r²SCAN+rVV10 predicts that (NO2)SbF6 (space group Cmmm) has an average volume per atom of 12.9 Å³ per atom.

r²SCAN predicts that Cu2GaAlS4 (space group I-4) has an average volume per atom of 18.5 Å³ per atom.

strained cells' levels (r²SCAN, without spin-orbit coupling) predicts that PbThTe3 (space group Fddd) (temperature: 600, bands: hse06, carriers: holes, doping: 19) has a valence-band deformation potential of 1.1 eV.

BSE on r²SCAN predicts that (CF4)(NOF3) (space group R3m) has a N K-edge linear dichroism of 26.03 Mb and a BSE core-exciton binding energy of the first N K-edge peak of 7.1 eV.

r²SCAN+rVV10 predicts that a (1 0 0) slab of TlVCl6 (space group C2/c) has a surface formation energy of 0.22 J m-2.

r²SCAN+U gives La2FeInO6 (space group C2/m) a K_0 of 164 GPa.

r²SCAN+U predicts that rhombohedral CuFeO2 (temperature: 300) has a 4-phonon to total scattering rate ratio τ_4ph⁻¹/τ_tot⁻¹ for heat-carrying modes (phonon BTE, r2SCAN+U, 300 K) of 18.5 % and a phonon mean free path at 50% cumulative lattice thermal conductivity at 300 K (BTE, r2SCAN+U) of 78.1 nm.

DD-r²SCANH gives Mg3N2 (space group Pbcn) a lowest direct band-to-band transition energy minus band gap in DD-r2SCANH of 0.00 eV.